TASK gives an O vacancy near the interface of amorphous Al₂O₃ on cubic bixbyite In₂O₃(001) (at a depth of 5.1 Å in amorphous Al₂O₃ from interface 2, 3-fold coordinated by Al) (remark: one site in one model; one charge is only metastable; a nearby site is lower; a lower state of another sort isn't counted; the defect moves or rebonds away from this site; a lower structure may be missing; the same calculation in HSE06 missed its lab check) a (+2/+1) charge-transition level measured from the valence-band top of bixbyite In₂O₃ of 4.06 eV and a (+2/0) charge-transition level measured from the valence-band top of bixbyite In₂O₃ of 3.61 eV.